r2SCAN run on orthorhombic NiGe, interstitial C finished: binding energy of one added C atom = -3.16 eV, volume that one added C atom takes up = 11.0 Å³, change of the cell's net moment with one C atom added = 0.00 μB